Calculated properties

| Compound | Space group | Functional | Direct absorption onset at α = 1 μm⁻¹ [eV] | Calculated E_onset − E_g [eV] | Direct absorption onset at α = 10 μm⁻¹ [eV] | Coefficient of direct absorption for 589 nm light [per μm] | Photovoltaic efficiency limit of a 0.5 μm film from direct optical transitions [%] |
|---|---|---|---|---|---|---|---|
| CsSbH2Cl8 | P-1, triclinic | r2SCAN+rVV10 shifted to the HSE06 gap | 3.56 | 0.16 | 4.00 | 0.00 | 1.0 |
| vanadyl arsenate | Cc, monoclinic | r2SCAN shifted to the HSE06 gap | 3.77 | 0.10 | 4.04 | 0.00 | 0.4 |
| KGaThBr6 | P-31c, trigonal | r2SCAN+rVV10 shifted to the HSE06 gap | 4.52 | 0.02 | 4.66 | 0.00 | 0.0 |
| RbAgH2 | I-42d | r2SCAN shifted to the HSE06 gap | 3.80 | 0.43 | 4.16 | 0.00 | 0.3 |
| CaB6O10 | P21/c | r2SCAN shifted to the HSE06 gap | 8.35 | 0.66 | 8.81 | 0.00 | 0.0 |
| Ge2ON2 | Cmc2_1, orthorhombic | r2SCAN shifted to the HSE06 gap | 4.73 | 0.61 | 5.40 | 0.00 | 0.0 |
| CsY(SeO3)Cl2 | P21/c | r2SCAN+rVV10 shifted to the HSE06 gap | 6.01 | 0.05 | 6.39 | 0.00 | 0.0 |
| chromium(II) oxide | Cccm, orthorhombic | r2SCAN+U shifted to the HSE06 gap | 3.28 | 0.43 | 3.49 | 0.00 | 2.2 |